Calculated properties

We ran HISS on interstitial H near the GeO2/Ge(001) interface (0.3 Å into a-GeO2 from interface 1, 1 O neighbours at q = +1, 1 Ge neighbours at q = -1, EF = E_VBM(Ge), vs. H2 molecules) (remark: one site in one model; not checked against measurements) and found that its formation energy (charge +1) is -0.01 eV.

When thermal atomic layer deposition of Co on Co(0001) from Co(CH2CHCH2)(CO)3 and N2O, with Co(CH2CHCH2)(CO)3 dosed first (doses: 10 Pa for 2 s then 100 Pa for 10 s, with 5 s purges) is calculated with a mean-field microkinetic model on r2SCAN+rVV10//rev-vdW-DF2 (worse than guessing on published processes) (remark: this model missed its lab check; the model has no sink for the precursor's carbon, so any that stays limits growth; saturation is unsure, as dense layers rebuild the surface; no growth of Co, with solid C favoured; that may be false, as this functional puts deposition too far uphill), the net Co growth per cycle (100 °C) is 0.00 atoms/nm².